HfRh4Zn2Ga in P4/mmm was studied in PBEsol, where its lowest optical phonon frequency at Γ (imaginary shown as negative) equals 110.5 cm^-1, its 300 K lattice-scattering resistivity in the basal plane equals 8.438 uOhm cm, its phonon resistivity ρph parallel to c at T = 300 K equals 7.482 uOhm cm, its e-ph coupling constant equals 0.090 and its average distance an electron travels between collisions at 300 K equals 32.36 nm.

Within r2SCAN, Ta2CrIr in P4/mmm (-3.6% biaxial strain in the (001) plane, other dimensions held) is found to have a mean nearest-neighbor separation of 2.613 Å, a shortest Ta–neighbor distance in the first coordination shell of 2.578 Å and a longest center-to-vertex distance in the Ta coordination polyhedron of 3.360 Å.